C16H13N3 in P-1 by r2SCAN+rVV10 → stiffness coefficient c45 -0.9 GPa, stiffness coefficient c46 -1.5 GPa, stiffness coefficient c56 1.0 GPa
Sc2RhPdGa4 in Amm2 by r2SCAN → stiffness coefficient c44 28.6 GPa, stiffness coefficient c55 63.0 GPa, stiffness coefficient c66 80.6 GPa
Ca2ScPd2 in P4/mbm by r2SCAN → stiffness coefficient c11 92.1 GPa, stiffness coefficient c12 54.5 GPa, stiffness coefficient c13 47.4 GPa, stiffness coefficient c33 77.3 GPa, stiffness coefficient c44 32.2 GPa, stiffness coefficient c66 25.9 GPa
Ho4Ni2InGe4 in C2/m by r2SCAN → stiffness coefficient c11 179 GPa, stiffness coefficient c12 71.2 GPa, stiffness coefficient c13 40.1 GPa, stiffness coefficient c22 179 GPa, stiffness coefficient c23 62.3 GPa, stiffness coefficient c33 186 GPa
CaLa2CoSn in P4/mmm by r2SCAN → stiffness coefficient c11 87.2 GPa, stiffness coefficient c12 37.5 GPa, stiffness coefficient c13 25.2 GPa, stiffness coefficient c33 85.0 GPa, stiffness coefficient c44 30.1 GPa, stiffness coefficient c66 28.0 GPa
NaMnZr2F11 in C2/m by r2SCAN+U → stiffness coefficient c46 -5.5 GPa
Bi4CoFe3O12 in P1 by r2SCAN+U → stiffness coefficient c45 -4.3 GPa, stiffness coefficient c46 0.6 GPa, stiffness coefficient c56 23.3 GPa
LaBiSe3 in P21/m by r2SCAN+rVV10 → stiffness coefficient c44 20.9 GPa, stiffness coefficient c55 13.0 GPa, stiffness coefficient c66 39.4 GPa, stiffness coefficient c15 -6.3 GPa, stiffness coefficient c25 -1.8 GPa, stiffness coefficient c35 -8.3 GPa
ZrTi4Ir in C2/m by r2SCAN → stiffness coefficient c11 232 GPa, stiffness coefficient c12 89.4 GPa, stiffness coefficient c13 82.3 GPa, stiffness coefficient c22 214 GPa, stiffness coefficient c23 105 GPa, stiffness coefficient c33 215 GPa
Ti4Ru3Al in Pmmm by r2SCAN → stiffness coefficient c11 353 GPa, stiffness coefficient c12 128 GPa, stiffness coefficient c13 124 GPa, stiffness coefficient c22 326 GPa, stiffness coefficient c23 126 GPa, stiffness coefficient c33 351 GPa
Ti3Se2S4 in P3m1 by r2SCAN+rVV10 → stiffness coefficient c11 138 GPa, stiffness coefficient c12 29.4 GPa, stiffness coefficient c13 11.0 GPa, stiffness coefficient c33 42.1 GPa, stiffness coefficient c44 13.3 GPa, stiffness coefficient c14 -3.6 GPa
Au3Zn2Al2 in C2/m by r2SCAN → stiffness coefficient c11 176 GPa, stiffness coefficient c12 102 GPa, stiffness coefficient c13 92.1 GPa, stiffness coefficient c22 143 GPa, stiffness coefficient c23 84.9 GPa, stiffness coefficient c33 168 GPa